crystal  symmetry  method  result
Mg3NiSb  Pbam  r2SCAN+rVV10  mass density 4.18 g/cm^3; formation energy ΔE_cp relative to the most competing phases 30 meV per atom; atomization energy per atom 2.90 eV atom⁻¹; density of states at the Fermi level 0.43 per eV per atom
W9C  C2/m  r2SCAN  mass density 18.61 g/cm^3; atomization energy per atom 7.89 eV atom⁻¹; density of states at the Fermi level 0.418 per eV per atom
MgScHfTiO6  R3  r2SCAN  mass density 5.73 g/cm^3; formation energy ΔE_cp relative to the most competing phases 71 meV per atom; atomization energy per atom 6.80 eV atom⁻¹
AgAt  F-43m  r2SCAN+rVV10  mass density 7.03 g/cm^3; formation energy ΔE_cp relative to the most competing phases 60 meV per atom
Zr3Mo2Co2Si2  P-6m2  r2SCAN  mass density 7.26 g/cm^3; formation energy ΔE_cp relative to the most competing phases 131 meV per atom; atomization energy per atom 5.70 eV atom⁻¹; density of states at the Fermi level 0.75 per eV per atom
BiPtAlSe4  Cm  r2SCAN+rVV10  mass density 7.05 g/cm^3; formation energy ΔE_cp relative to the most competing phases 65 meV per atom; atomization energy per atom 3.90 eV atom⁻¹
HfSbSiSe6  P-1  r2SCAN+rVV10  mass density 5.23 g/cm^3; formation energy ΔE_cp relative to the most competing phases 67 meV per atom; atomization energy per atom 4.09 eV atom⁻¹
Mg2ZnP2  P3m1  LAK  mass density 3.16 g/cm^3; formation energy ΔE_cp relative to the most competing phases 41 meV per atom
CPN3  C2  r2SCAN+rVV10  mass density 2.66 g/cm^3; formation energy ΔE_cp relative to the most competing phases 201 meV per atom; atomization energy per atom 5.19 eV atom⁻¹
K4Sr4PtTi3Ru4O24  P-43m  r2SCAN  mass density 5.67 g/cm^3; formation energy ΔE_cp relative to the most competing phases 45 meV per atom; atomization energy per atom 5.28 eV atom⁻¹
Sn5Si  P1  r2SCAN  mass density 5.26 g/cm^3; formation energy ΔE_cp relative to the most competing phases 44 meV per atom; atomization energy per atom 3.45 eV atom⁻¹; density of states at the Fermi level 0.01 per eV per atom
Y2NbS5  P1  r2SCAN+rVV10  mass density 4.52 g/cm^3; formation energy ΔE_cp relative to the most competing phases 47 meV per atom; atomization energy per atom 5.78 eV atom⁻¹; density of states at the Fermi level 0.06 per eV per atom